monoclinic GeSiO4 [P2_1/c], (001) facet, 9.4 Å thick by PBEsol => ionization energy 7.19 eV
KCu3S2 [C2/m], (100) surface, 19.8 Å film by PBEsol => ionization energy 3.46 eV
cubic HgTe [F-43m], (110) facet, 9.4 Å thick by LDA => ionization energy 5.03 eV; vs experiment: HgTe (F-43m): ionisation energy = 5.5 eV (photoelectric threshold)
LiPbOI [C2/m], (010) surface, 10.1 Å film by r²SCAN+rVV10 => ionization energy 5.96 eV
3R-MoSe2 [R3m], 2D sheet, 4-layer-thick film by PBE+D3(BJ) (remark: doubtful) => ionization energy 4.98 eV
Mg2CaCl6 [C2/m], sheet, 2 layers by HSE06 => ionization energy 9.05 eV
zinc-blende SiGe [F-43m], (110) surface, 5.9 Å film, hydrogen-capped by HSE06@PBE => ionization energy 5.03 eV
LiNbO3-type ZnSnO3 [R3c], (11-20) surface, 5.4 Å film by LDA => ionization energy 6.86 eV
orthorhombic Na2CdCl4 [Pbam], (010) facet, 5.9 Å thick by BLYP => ionization energy 6.91 eV
rhombohedral CaGeSi [R3m], (11-20) facet, 9.8 Å thick by r2SCAN => ionization energy 3.25 eV
trigonal In2CO [P3m1], (11-20) facet, 3.7 Å thick by PBE => ionization energy 5.14 eV
Sc2SeTe2, 2D sheet by PBE => ionization energy 5.29 eV
rhombohedral InGaS3 [R3c], (11-20) facet, 6.4 Å thick by r2SCAN => ionization energy 6.50 eV
orthorhombic LiP5 [Pna2_1], (100) facet, 15.8 Å thick by HSE06 (remark: doubtful: the cells may differ in a second way, such as a distortion that only some of them made, so their differences needn't come from the stated change) => ionization energy 4.92 eV
GeSi2 [C2/m], (001) surface, 10.1 Å film, hydrogen-capped by HSE06@PBE => ionization energy 5.27 eV
m-ZrO2, (010) facet, 10.5 Å thick by LDA => ionization energy 4.00 eV